Crystal	Space group	Functional	Formation energy from the elements [eV atom⁻¹]
KMg2PS	I4mm	r2SCAN	-1.14